Simulation summary

orthorhombic RuIrO$_4$ (space group Cmmm), under biaxial strain of -1.6% in the (010) plane
functional: r²SCAN
lattice constant a: 6.245 Å
lattice constant b: 6.413 Å
lattice constant c: 3.098 Å
density: 9.564 g/cm³
mean distance to the nearest neighbour: 1.937 Å
longest distance from Ir to its first shell of neighbours: 1.972 Å